Computed values

| Formula | Symmetry | Case | Functional | DOS within ~0.4 eV of EF [states/eV per atom] |
|---|---|---|---|---|
| B20 NiSi | P213 | Cu substituting for Si, 1 in 16 | r2SCAN+SOC | 0.286 |
| monoclinic Sc₃FeSi₃ | C2/m | - | OFR2 | 0.635 |